tetragonal BiNbO4 (space group I4_1/amd, no. 141); r²SCAN with spin-orbit coupling; band gap with spin-orbit coupling in r2SCAN 2.72 eV [experiment: BiNbO4 (phase not stated): band gap = 3.5 eV]
half-Heusler TiPdSn; r²SCAN with spin-orbit coupling; band gap with spin-orbit coupling in r2SCAN 0.53 eV